Simulation summary

| Compound | Case | Theory | Remark | Integrated spin magnetization in the atom's Voronoi volume [electrons] | N$_s$↑ − N$_s$↓ in the atom's PAW sphere [electrons] | Site-projected net spin of p character (PAW sphere) [electrons] |
|---|---|---|---|---|---|---|
| c-Si | S$_{\mathrm{Si}}$–C$_{\mathrm{Si}}$, charge +1, spin 1/2, about C3v symmetry, nucleus: Si with 4 Si at 2.34 to 2.41 Å, 3.75 Å from the atom with the most spin, mean of 6 alike | hybrid DFT (HSE06) | sensitive to the k-mesh | 0.012 | 0.001 | 0.004 |